BaSrC4 in P-1 / r2SCAN+D3(BJ)-ATM / mean electron mass: 0.53 electron masses
Ag3Cu in P63/mmc, on the lattice of Pt3Cu / r2SCAN+rVV10 / density of states within about 0.2 eV of the Fermi level: 0.298 states/eV per atom
ZnCdSn$_2$P$_2$As$_2$ in C2, [001] axis strained uniaxially by +1% / r2SCAN0 / calculated band gap: 1.7 eV
Sc5Al3N8 in P4mm / PET-MAD-S 1.6 (machine-learned potential) / bulk modulus: 211 GPa